{"formula": "cubic Sc2O3", "sg": "Ia-3", "case": "Mg on Sc's site next to N on O's site, charge 0, on the Sc site with 6 O at 2.08 to 2.16 Å, atom: Sc with 1 N at 2.04 Å and 5 O at 2.05 to 2.13 Å, 2.0 Å from the defect", "xc": "HSE06 ΔSCF on r2SCAN geometries", "remark": "such values missed their lab check, which had only other elements", "Sc 2p binding energy shift with respect to the corresponding site in the pristine bulk [eV]": -1.00, "Sc 2p BE shift referenced to the mean over Sc sites in the pristine host [eV]": -1.03}
{"formula": "hafnium disulphide", "sg": "#164", "case": "1T polytype, in tension along [2-1-10], other stresses relaxed", "xc": "r2SCAN+rVV10", "transverse strain perpendicular to the loading direction and to [011̄0] at 1% tensile strain [%]": -0.2, "transverse strain perpendicular to the loading direction and to [011̄0] at 2.5% tensile strain [%]": -0.5, "transverse strain perpendicular to the loading direction and to [011̄0] at 5% tensile strain [%]": -1.0, "transverse strain perpendicular to the loading direction and to [011̄0] at 7.5% tensile strain [%]": -1.6, "transverse strain perpendicular to the loading direction and to [011̄0] at 10% tensile strain [%]": -2.2, "transverse strain perpendicular to the loading direction and to [011̄0] at 12.5% tensile strain [%]": -3.0}
{"formula": "reaction Ti(CH3CH(CH3)O)4* → TiO(CH3CH(CH3)O)3* + CH3CHCH3* on N/Ti-terminated TiN(100)", "xc": "r2SCAN+rVV10//rev-vdW-DF2", "remark": "this method puts whole depositions too far uphill", "energy of reaction with all species adsorbed separately [eV]": -0.52}
{"formula": "amorphous In-Ga-Zn-O (In:Ga:Zn = 3:1:2)", "case": "O atom (bonded to 1 In, 1 Ga and 2 Zn; 2.90 Å from the defect) at an O vacancy holding one H (charge -1; as H on metal; the missing O was bonded to 1 In and 2 Zn; nearest metals Zn at 1.8 Å, In at 1.9 Å, Zn at 1.9 Å, In at 3.1 Å and Ga at 3.5 Å)", "xc": "r2SCAN", "remark": "not checked against measurements; a learned potential made the glass; it may ionize in a larger cell; metals trap two of the electrons, and in HSE06 such forms are almost never as stable as charge +1; without the cell's charged background, about 0.2 eV higher per unit of positive charge; with the core hole its sign may differ", "O 1s binding energy shift without final-state effects, relative to the O average in the defect-free film [eV]": 0.46, "initial-state O 1s core-level binding energy shift relative to the same atom in the defect-free structure [eV]": 0.07}
{"formula": "second transition state in the aqueous cleavage of the Si-C bond of Si(CH₃)(OH)₂-CH₃ (a low-k organosilicate cluster model) by OH⁻", "case": "3 further explicit waters, etchant at 1 mol/L, associative path; at this point: Si-C breaks and H transfer", "xc": "B3LYP-D4/C-PCM", "length of the Si–C bond to the leaving group [Å]": 2.693, "modulus of the imaginary frequency ω_i [cm^-1]": 350}
{"formula": "Mg₁ on bare anatase TiO₂(101)", "xc": "r2SCAN+rVV10", "remark": "the adatom is metastable, as it's lower once it enters or rearranges the surface; it lies within the top layers, so is no ordinary adatom", "shortest interatomic distance to O at the equilibrium adsorption site (lowest in energy) [Å]": 1.90, "adatom height at the lowest-energy site, relative to the outermost atom of the clean surface [Å]": 0.27, "Bader charge at the lowest-energy site [e]": 1.75, "absolute Hirshfeld spin moment of the adatom at its most stable site [μB]": 0.00}
{"formula": "non-crystalline In-Zn oxide of metal composition In:Zn = 2:1", "case": "Zn atom (bonded to 4 O; 2.35 Å from the defect) at an O vacancy (charge 0; the missing O was bonded to 1 In and 3 Zn; nearest metals Zn at 1.9 Å, In at 2.2 Å, Zn at 2.3 Å, Zn at 2.3 Å and In at 3.3 Å)", "xc": "HSE06 on r2SCAN geometries", "remark": "such values missed their lab check; a learned potential made the glass; includes a lasting rearrangement of the glass", "⁶⁷Zn NMR quadrupolar coupling parameter C_Q [MHz]": 23.7}
{"formula": "additional F atom in a-Ta₇₅Si₂₅", "case": "in one cell, at the highest saddle of the easiest endless path, with nearby atoms Ta 2.08, Ta 2.11, Ta 2.16, Ta 2.63 Å away, without zero-point energy", "xc": "r2SCAN", "remark": "not checked against measurements; for H in metallic glasses such barriers are mostly above the measured ones; a learned potential made the glass", "per-atom activation energy of the permeation coefficient with F₂ gas as the reference state [eV]": -0.66, "diffusion activation energy [eV]": 1.68}